Crystal; Case; Method; Remark; Br 3d5/2 XPS chemical shift referenced to the Br atom bonded to Hf in the free HfBr₄ molecule [eV]; Initial-state contribution to the Br 3d5/2 core-level shift relative to Br bonded to Hf in gas-phase HfBr₄ [eV]; Final-state term of ΔBE(Br 3d5/2) vs. gas-phase HfBr₄ (reference Br bonded to Hf) [eV]
amorphous Al2O3 with 7.2 OH per nm²; Br atom (bonded to Hf, and to Al of the surface) of intact adsorbed HfBr4, coverage 0.90 per nm²; r2SCAN ΔSCF on r2SCAN+rVV10 geometries; "not checked against measurements; one small patch, and a learned potential made the glass; the surface is metastable, as it has a lower form; a bond of the surface opens"; -2.37; -1.56; -0.81